Simulation summary

MACE-MPA-0 (machine-learned potential) predicts that Cr3Si-type Nb₃Pt has a B_0 of 201 GPa.
OFR2 gives LuAgMo₂O₈ (P3̄m1, trigonal) (20 GPa) a calculated smallest valence-to-conduction band gap at the same k-point of 2.713 eV. Experimentally, LuAgMo2O8 (scheelite-type, I41/a) at ambient pressure has a band gap of 3.08 eV.
DFT (PBEsol) predicts that BaPbAl₄S₈ (P422, tetragonal) ((100)-plane biaxial strain: -3%) has a calculated smallest valence-to-conduction band gap at the same k-point of 3.225 eV.
PET-MAD-S 1.6 (machine-learned potential) gives Mg₄IrAuIn₂ (P6̄m2, hexagonal) an E_f of -0.41 eV/atom.
PET-OMat-S (machine-learned potential) predicts that Ru3CoCu6Al2 (Cm) (+4.5% uniaxial strain along [010]) has a cell volume per atom of 12.7 A^3/atom.
DFT-LDA gives HgMg2S3 (P3m1) a cell volume per atom of 22.8 A^3/atom.
rev-vdW-DF2 predicts that Hf₂VS₂Se₄ (Cm, monoclinic) has a magnetic moment per atom of 0.13 μ_B/atom.
optB88-vdW predicts that Cs₂CdZnF₆ (Fm3̄m, cubic) has an E_f of -2.80 eV/atom.
MACE-MPA-0 (machine-learned potential) predicts that Y₂ScGaN₄ (Fmmm, orthorhombic) has a B_0 of 172 GPa.
optB88-vdW predicts that La2FeAlO6 (C2/m) (+3% biaxial strain in the (001) plane) has a magnetic moment per atom of 0.50 μ_B/atom.
HSEsol predicts that Pt₆Mn₅Fe (C2/m, monoclinic) (remark: not the ground state) has a N(E) within ~0.4 eV of E_F of 0.311 states/eV per atom, a spin polarisation in the vicinity of the Fermi level of -18.63 % and a maximum spin magnetic moment on a single atom of 4.236 Bohr magnetons.
optB88-vdW gives K₂BaIrO₄ (I4̄m2, tetragonal) ((001)-plane biaxial strain: +1%) a maximum spin magnetic moment on a single atom of 1.518 Bohr magnetons.
r2SCAN meta-GGA gives BaYCu2Ga2 (P-3m1) (-1.2% uniaxial strain along [1-100]) a N(E) within ~0.2 eV of E_F of 0.645 states/eV per atom, a strain energy of 0.910 meV per atom and a longitudinal stress in uniaxial tension (+) or compression (−) of -0.991 GPa.
r2SCAN meta-GGA gives PbMoF₆ (P312, trigonal) (-3% uniaxial strain parallel to [0001]) a maximum spin magnetic moment on a single atom of 1.712 Bohr magnetons, a strain energy of 0.936 meV per atom and a longitudinal stress in uniaxial tension (+) or compression (−) of -0.712 GPa.
DFT (PBEsol) gives FeRhPtAu5 (Pmm2) a polycrystalline longitudinal elastic wave velocity v_l of 3.732 km s⁻¹, a v_t (polycrystal) of 1.508 km s⁻¹ and an elastic-constant Debye temperature T_D of 202.7 K.
revTPSS predicts that YCrB₄ (Cmmm, orthorhombic) has a N(E) within ~0.4 eV of E_F of 0.215 states/eV per atom.